{"compound": "ordered Hf0.5Zr0.5O2", "space_group": "Pc", "system": "La_{Zr}-V_{O} associate, 1Hf+2Zr-coordinated O site (mean 2.11 Å), net spin polarization 0 μB in the -1 charge state and 1 μB in the -2 charge state", "method": "HSE06", "remark": "one charge is never the lowest (negative U); such values missed their lab check", "ΔE_rel at q = -1, initial geometry q = -2 [eV]": 0.86, "Huang–Rhys factor in charge state -1, starting from the geometry of charge state -2": 22, "effective vibrational energy ħΩ of the charge -1 state along the -1/-2 configuration coordinate [meV]": 30, "ΔE_rel at q = -2, initial geometry q = -1 [eV]": 0.73, "Huang–Rhys factor in charge state -2, starting from the geometry of charge state -1": 19, "effective vibrational energy ħΩ of the charge -2 state along the -1/-2 configuration coordinate [meV]": 29}
{"compound": "4H-SiC", "space_group": "P63mc", "system": "Mg_{Si}-P_{C} associate, on the quasi-cubic site of C and the quasi-cubic site of Si, net spin 3 μB at charge +2 and 2 μB at charge +1", "method": "HSE06", "remark": "the spin is unsure; such values missed their lab check", "ΔE_rel at q = +2, initial geometry q = +1 [eV]": 0.35, "Huang–Rhys factor in charge state +2, starting from the geometry of charge state +1": 5.7, "effective vibrational energy ħΩ of the charge +2 state along the +2/+1 configuration coordinate [meV]": 53, "ΔE_rel at q = +1, initial geometry q = +2 [eV]": 0.39, "Huang–Rhys factor in charge state +1, starting from the geometry of charge state +2": 6.0, "effective vibrational energy ħΩ of the charge +1 state along the +2/+1 configuration coordinate [meV]": 57}
{"compound": "diamond-cubic Ge", "system": "B_{Ge}-N_{Ge} associate, overall spin moment 0 μB when the defect charge is 0, 1 μB when it is -1", "method": "DD-r2SCAN", "remark": "the pair isn't bound at some charges; such values missed their lab check", "ΔE_rel at q = 0, initial geometry q = -1 [eV]": 0.07, "Huang–Rhys factor in charge state 0, starting from the geometry of charge state -1": 3.4, "effective vibrational energy ħΩ of the charge 0 state along the 0/-1 configuration coordinate [meV]": 22, "ΔE_rel at q = -1, initial geometry q = 0 [eV]": 0.06, "Huang–Rhys factor in charge state -1, starting from the geometry of charge state 0": 3.0, "effective vibrational energy ħΩ of the charge -1 state along the 0/-1 configuration coordinate [meV]": 19}
{"compound": "cubic ordered AlSb0.125As0.875", "space_group": "F-43m", "system": "point defect Cl_{Sb}, ordered alloy", "method": "DD-RSH-CAM", "remark": "a charge may not be stable; unreliable, as a larger cell changes the relaxation energy greatly", "dFC (hole capture, initial charge state +1) [eV]": 0.34, "average phonon energy for hole capture in charge state +1 [meV]": 28}
{"compound": "α-quartz GeO2", "space_group": "P3121", "system": "point defect Mg_{Ge}, spin magnetic moments of 0 and 1 μB in charge states 0 and -1, respectively, metastable in charge state 0", "method": "HISS", "remark": "it has rearranged away from the named sites; a lower electronic state was found; from an extrapolated curve; such values missed their lab check", "ΔE_rel at q = -1, initial geometry q = 0 [eV]": 5.18}
{"compound": "cubic BAs", "space_group": "F-43m", "system": "point defect H_{i}, spin magnetic moments of 1 and 0 μB in charge states 0 and -1, respectively, metastable in charge state 0", "method": "r²SCAN", "remark": "from an extrapolated curve; such values missed their lab check", "ΔE_rel at q = 0, initial geometry q = -1 [eV]": 0.21, "Huang–Rhys factor in charge state 0, starting from the geometry of charge state -1": 7.5}
{"compound": "bixbyite In2O3", "system": "N_{O}-V_{O} associate, spin magnetic moments of 0 and 1 μB in charge states +3 and +2, respectively, metastable in charge state +2", "method": "HSE06", "remark": "one charge is never the lowest (negative U); the pair isn't bound at some charges; depends on the cell's size; such values missed their lab check", "ΔE_rel at q = +3, initial geometry q = +2 [eV]": 0.32, "Huang–Rhys factor in charge state +3, starting from the geometry of charge state +2": 7.4, "effective vibrational energy ħΩ of the charge +3 state along the +3/+2 configuration coordinate [meV]": 23, "effective vibrational energy ħΩ of the charge +2 state along the +3/+2 configuration coordinate [meV]": 11}
{"compound": "diamond cubic Si", "space_group": "Fd-3m", "system": "In on Si's site next to interstitial O, net spin 1 μB at charge 0 and 0 μB at charge -1", "method": "DD-r2SCAN", "remark": "the pair isn't bound at some charges; from an extrapolated curve; such values missed their lab check", "ΔE_rel at q = 0, initial geometry q = -1 [eV]": 0.26}